Calculated properties

We ran HSE06 on r2SCAN+rVV10 geometries on Al substituting for Hf at the 180° domain wall on (010) in ferroelectric orthorhombic (Pca2_1) Hf0.5Zr0.5O2 (with the tetragonal pattern kept and the polar layers in register, cations ordered in planes that alternate along c, charge -1, defect at (0, 0, 0) of the non-polar parent's cell, one defect per 53 Å² of wall) (remark: not checked against measurements; uncorrected for its images' field, which can attract the wall) and found that its size of its energy difference between the two domains is 0.000 eV.
When a substitutional Al atom occupying the Hf site at the (011) wall between head-to-tail 90° domains in polar orthorhombic HfO2 (Pca21) (a twin that exchanges b and c, by the operation (a,c,b), charge -1, defect at (0, 0, 0) of the non-polar parent's cell, one defect per 74 Å² of wall) is calculated with r2SCAN+rVV10 (remark: not checked against measurements; the periodic cell distorts the wall's potential step; uncorrected for its images' field, which can attract the wall), the size of its energy difference between the two domains is 0.000 eV.
When La on the Hf sublattice paired with a missing O atom at the 180° ferroelectric domain wall on (100) in polar orthorhombic (Pca2₁) Hf0.5Zr0.5O2 (with the tetragonal pattern reversed and the polar layers in register, cations ordered in planes that alternate along c, charge +1, defect at (0, 0, 0) and (0.25, -0.25, 0.25) of the non-polar parent's cell, 3-fold O site, one defect per 51 Å² of wall) is calculated with PBEsol on r2SCAN+rVV10 geometries (remark: not checked against measurements; the defect changes its form as the wall passes; the defect's form is only metastable; uncorrected for its images' field, which can attract the wall), the size of its energy difference between the two domains is 0.009 eV.
When Si on the Hf sublattice paired with a missing O atom at the 180° ferroelectric domain wall on (010) in polar orthorhombic (Pca2₁) Hf0.5Zr0.5O2 (with the tetragonal pattern kept and the polar layers in register, cations ordered in planes that alternate along c, charge 0, defect at (0, 0, 0) and (0.25, -0.25, 0.25) of the non-polar parent's cell, 3-fold O site, one defect per 53 Å² of wall) is calculated with LDA on r2SCAN+rVV10 geometries (remark: not checked against measurements; the defect partly reverses its neighbours), the size of its energy difference between the two domains is 0.362 eV.
We ran r2SCAN+rVV10 on Y substituting for Hf at the 180° domain wall on (010) in ferroelectric orthorhombic (Pca2_1) Hf0.5Zr0.5O2 (with the tetragonal pattern kept and the polar layers in register, cations ordered in planes that alternate along c, charge -1, defect at (0, 0, 0) of the non-polar parent's cell, one defect per 53 Å² of wall) (remark: not checked against measurements; uncorrected for its images' field, which can attract the wall) and found that its size of its energy difference between the two domains is 0.000 eV.
We ran PBEsol on r2SCAN+rVV10 geometries on Sr substituting for Hf at the 180° domain wall on (010) in ferroelectric orthorhombic (Pca2_1) HfO2 (with the tetragonal pattern kept and the polar layers in register, charge -2, defect at (0, 0, 0) of the non-polar parent's cell, one defect per 53 Å² of wall) (remark: not checked against measurements; uncorrected for its images' field, which can attract the wall) and found that its size of its energy difference between the two domains is 0.000 eV.
When the Nb-for-Li substitution at a (11-20)-plane 180° domain wall in the R3c phase of LiNbO3 (the Y wall, charge +4, defect at (0.25, 0.25, 0.25) of the non-polar parent's rhombohedral cell, one defect per 82 Å² of wall) is calculated with HSE06 on r2SCAN+rVV10 geometries (remark: not checked against measurements; uncorrected for its images' field, which can attract the wall), the size of its energy difference between the two domains is 0.000 eV.
We ran PBEsol on r2SCAN+rVV10 geometries on N substituting for O at the 180° domain wall on (100) in ferroelectric orthorhombic (Pca2_1) Hf0.5Zr0.5O2 (with the tetragonal pattern reversed and the polar layers in register, cations ordered in planes that alternate along c, charge -1, defect at (0.25, 0.75, 0.25) of the non-polar parent's cell, 3-fold O site, one defect per 51 Å² of wall) (remark: not checked against measurements; uncorrected for its images' field, which can attract the wall) and found that its size of its energy difference between the two domains is 0.004 eV.
When Ge substituting for Zr at the 180° domain wall on (010) in ferroelectric orthorhombic (Pca2_1) ZrO2 (with the tetragonal pattern kept and the polar layers in register, charge 0, defect at (0, 0, 0) of the non-polar parent's cell, one defect per 54 Å² of wall) is calculated with PBEsol on r2SCAN+rVV10 geometries (remark: not checked against measurements), the size of its energy difference between the two domains is 0.000 eV.
When La in place of Hf paired with a vacancy of O at the 180° domain wall on (100) in polar orthorhombic (Pca21) HfO2 (with the tetragonal pattern kept and the polar layers in register, charge +1, defect at (0, 0, 0) and (0.25, -0.25, -0.25) of the non-polar parent's cell, 3-fold O site, one defect per 51 Å² of wall) is calculated with PBEsol on r2SCAN+rVV10 geometries (remark: not checked against measurements; uncorrected for its images' field, which can attract the wall), the size of its energy difference between the two domains is 0.786 eV.
When an O-site vacancy at the (100)-plane 180° domain wall in Pca2₁ orthorhombic Hf0.5Zr0.5O2 (with the tetragonal pattern kept and the polar layers in register, cations ordered in planes that alternate along c, charge +2, defect at (0.25, 0.25, 0.25) of the non-polar parent's cell, 4-fold O site, one defect per 51 Å² of wall) is calculated with HSE06 on r2SCAN+rVV10 geometries (remark: not checked against measurements; the periodic cell distorts the wall's potential step; uncorrected for its images' field, which can attract the wall), the size of its energy difference between the two domains is 0.046 eV.
When Y substituting for Hf at the 180° domain wall on (100) in ferroelectric orthorhombic (Pca2_1) HfO2 (with the tetragonal pattern kept and the polar layers in register, charge -1, defect at (0.5, 0, 0.5) of the non-polar parent's cell, one defect per 51 Å² of wall) is calculated with PBEsol on r2SCAN+rVV10 geometries (remark: not checked against measurements; uncorrected for its images' field, which can attract the wall), the size of its energy difference between the two domains is 0.000 eV.
We ran r2SCAN on r2SCAN+rVV10 geometries on a proton bound to O at the head-to-tail 90° domain wall on (011) in polar orthorhombic (Pca21) HfO2 (a twin that exchanges b and c, by the operation (a,c,b), charge +1, defect at (0.25, 0.75, 0.75) of the non-polar parent's cell, 3-fold O site, one defect per 74 Å² of wall) (remark: not checked against measurements; the periodic cell distorts the wall's potential step; uncorrected for its images' field, which can attract the wall) and found that its size of its energy difference between the two domains is 0.003 eV.
When Sr substituting for Al at the 180° domain wall on (11-20) in wurtzite AlN (the armchair inversion boundary, charge -1, one defect per 107 Å² of wall) is calculated with HSE06 on r2SCAN+rVV10 geometries (remark: not checked against measurements; uncorrected for its images' field, which can attract the wall), the size of its energy difference between the two domains is 0.000 eV.
When Si substituting for Zr at the 180° domain wall on (100) in ferroelectric orthorhombic (Pca2_1) ZrO2 (with the tetragonal pattern kept and the polar layers in register, charge 0, defect at (0, 0, 0) of the non-polar parent's cell, one defect per 51 Å² of wall) is calculated with LDA on r2SCAN+rVV10 geometries (remark: not checked against measurements; the defect partly reverses its neighbours; the two domains differ here, though by symmetry they shouldn't), the size of its energy difference between the two domains is 0.494 eV.
We ran r2SCAN on r2SCAN+rVV10 geometries on Ta in place of Li at the 180° domain wall on (11-20) in R3c LiNbO3 (the Y wall, charge +4, defect at (0.25, 0.25, 0.25) of the non-polar parent's rhombohedral cell, one defect per 82 Å² of wall) (remark: not checked against measurements; uncorrected for its images' field, which can attract the wall) and found that its size of its energy difference between the two domains is 0.000 eV.